Calculated properties

At the DFT (r2SCAN) level, Ca2Cu2In in Cmmm shows a magnitude of the Cu quadrupole coupling constant of 27.9 MHz, a highest Cu NQR frequency of 14.5 MHz, an EFG V_zz (In) of -12.9 ×10²¹ V/m², an asymmetry parameter η of the In EFG tensor of 0.18, a magnitude of the In quadrupole coupling constant of 241 MHz and a highest In NQR frequency of 40.0 MHz.

At the DFT (r2SCAN) level, orthorhombic TiMnPt2 in Pmmm shows a magnitude of the Mn quadrupole coupling constant of 11.3 MHz and a highest Mn NQR frequency of 3.20 MHz.

According to DFT (r2SCAN), tetragonal AcRhSbO in P4/nmm has a magnitude of the Sb quadrupole coupling constant of 60.6 MHz, a highest Sb NQR frequency of 18.2 MHz, an EFG V_zz (O) of 0.65 ×10²¹ V/m², an asymmetry parameter η of the O EFG tensor of 0.00, a magnitude of the O quadrupole coupling constant of 0.405 MHz and a highest O NQR frequency of 0.121 MHz.

At the r2SCAN+rVV10 level, ZnAlSn2As4 in I-42m shows a magnitude of the Al quadrupole coupling constant of 2.61 MHz, a highest Al NQR frequency of 0.784 MHz, an EFG V_zz (Sn) of -2.61 ×10²¹ V/m², an asymmetry parameter η of the Sn EFG tensor of 0.00, an EFG V_zz (As) of -11.7 ×10²¹ V/m² and an asymmetry parameter η of the As EFG tensor of 0.73.

According to DFT (r2SCAN), orthorhombic KAl(BH4)4 in Fddd has a magnitude of the Al quadrupole coupling constant of 4.50 MHz, a highest Al NQR frequency of 1.35 MHz, an EFG V_zz (B) of -1.12 ×10²¹ V/m², an asymmetry parameter η of the B EFG tensor of 0.43, a magnitude of the B quadrupole coupling constant of 1.10 MHz and a highest B NQR frequency of 0.565 MHz.

At the r2SCAN+rVV10 level, tetragonal BaAg2BiSb in P4/nmm shows a magnitude of the Bi quadrupole coupling constant of 624 MHz, a highest Bi NQR frequency of 104 MHz, an EFG V_zz (Sb) of 4.40 ×10²¹ V/m², an asymmetry parameter η of the Sb EFG tensor of 0.00, a magnitude of the Sb quadrupole coupling constant of 57.8 MHz and a highest Sb NQR frequency of 17.3 MHz.

At the DFT (r2SCAN) level, orthorhombic Zr2Cu3Zn4 in Fmmm shows a magnitude of the Zn quadrupole coupling constant of 10.9 MHz and a highest Zn NQR frequency of 3.03 MHz.

According to DFT (r2SCAN), tetragonal RbZn4As2P in P4/mmm has a magnitude of the Zn quadrupole coupling constant of 14.6 MHz, a highest Zn NQR frequency of 4.17 MHz, an EFG V_zz (As) of -0.52 ×10²¹ V/m², an asymmetry parameter η of the As EFG tensor of 0.00, a magnitude of the As quadrupole coupling constant of 3.87 MHz and a highest As NQR frequency of 1.94 MHz.

According to DFT (r2SCAN), hexagonal Ba2Mg6Zn3 in P-62m has a magnitude of the Zn quadrupole coupling constant of 3.23 MHz and a highest Zn NQR frequency of 0.969 MHz.

According to DFT (r2SCAN), orthorhombic ScPd6Ga in Cmmm has a magnitude of the Ga quadrupole coupling constant of 8.96 MHz and a highest Ga NQR frequency of 5.11 MHz.

At the r2SCAN+U+rVV10 level, triclinic Tl2PbMnCl6 in P-1 shows a magnitude of the Mn quadrupole coupling constant of 6.27 MHz and a highest Mn NQR frequency of 1.83 MHz.

According to DFT (r2SCAN), tetragonal FeRhAl2 in I4/mmm has a magnitude of the Al quadrupole coupling constant of 1.65 MHz and a highest Al NQR frequency of 0.495 MHz.

At the r2SCAN+rVV10 level, tetragonal CsRbPo4 in P4/mmm shows a magnitude of the Rb quadrupole coupling constant of 11.6 MHz, a highest Rb NQR frequency of 5.81 MHz, an EFG V_zz (Po) of -152 ×10²¹ V/m² and an asymmetry parameter η of the Po EFG tensor of 0.00.

At the r2SCAN+U level, BaSrNiO4 in I4mm shows a magnitude of the Sr quadrupole coupling constant of 5.82 MHz, a highest Sr NQR frequency of 0.970 MHz, an EFG V_zz (Ni) of -2.99 ×10²¹ V/m², an asymmetry parameter η of the Ni EFG tensor of 0.00, a magnitude of the Ni quadrupole coupling constant of 11.7 MHz and a highest Ni NQR frequency of 5.85 MHz.

At the DFT (r2SCAN) level, La2Co2Sn in C2/c shows a magnitude of the Co quadrupole coupling constant of 14.5 MHz, a highest Co NQR frequency of 2.94 MHz, an EFG V_zz (Sn) of 2.23 ×10²¹ V/m² and an asymmetry parameter η of the Sn EFG tensor of 0.49.

According to DFT (r2SCAN), K2Hf(AsO4)2 in P-3 has a magnitude of the Hf quadrupole coupling constant of 144 MHz, a highest Hf NQR frequency of 30.8 MHz, an EFG V_zz (As) of -6.30 ×10²¹ V/m², an asymmetry parameter η of the As EFG tensor of 0.00, a magnitude of the As quadrupole coupling constant of 47.4 MHz and a highest As NQR frequency of 23.7 MHz.

At the DFT (r2SCAN) level, trigonal Ba2H3Cl in P-3m1 shows a magnitude of the Cl quadrupole coupling constant of 1.10 MHz and a highest Cl NQR frequency of 0.548 MHz.

According to r2SCAN+rVV10, monoclinic Rb2CaPbCl6 in P21/c has a magnitude of the Ca quadrupole coupling constant of 0.318 MHz, a highest Ca NQR frequency of 0.066 MHz, an EFG V_zz (Pb) of -1.83 ×10²¹ V/m² and an asymmetry parameter η of the Pb EFG tensor of 0.99.

According to DFT (r2SCAN), tetragonal FeCo2GaN in P4/mmm has a magnitude of the N quadrupole coupling constant of 0.068 MHz and a highest N NQR frequency of 0.051 MHz.

According to DFT (r2SCAN), YFe4As2 in P42/mnm has a magnitude of the As quadrupole coupling constant of 32.1 MHz and a highest As NQR frequency of 16.4 MHz.

According to DFT (r2SCAN), orthorhombic CaAlF5 in Immm has a magnitude of the Al quadrupole coupling constant of 7.04 MHz and a highest Al NQR frequency of 1.95 MHz.

At the r2SCAN+rVV10 level, orthorhombic Cd(SH)I in Pmn21 shows a magnitude of the I quadrupole coupling constant of 374 MHz and a highest I NQR frequency of 102 MHz.

At the r2SCAN+rVV10 level, orthorhombic BiGe2Te4 in Cmcm shows a magnitude of the Ge quadrupole coupling constant of 15.5 MHz and a highest Ge NQR frequency of 2.58 MHz.

At the DFT (r2SCAN) level, tetragonal Hf4TiN4 in I4/m shows a magnitude of the Ti quadrupole coupling constant of 2.79 MHz, a highest Ti NQR frequency of 0.598 MHz, an EFG V_zz (N) of -0.59 ×10²¹ V/m², an asymmetry parameter η of the N EFG tensor of 0.25, a magnitude of the N quadrupole coupling constant of 0.290 MHz and a highest N NQR frequency of 0.236 MHz.